Simulation summary

LaAlOTe₂ (Pca2₁, no. 29) by MACE-MPA-0 (machine-learned potential) => arithmetic mean of the Voigt and Reuss shear moduli 18.39 GPa, Hill-averaged Young's modulus 48.21 GPa, maximum zone-centre phonon frequency ω_max of the modelled cell 464.2 cm^-1, Poisson's ratio (Voigt–Reuss–Hill average) 0.311, polycrystalline P-wave velocity 3.412 km s⁻¹, transverse sound velocity v_t of the polycrystalline aggregate 1.788 km s⁻¹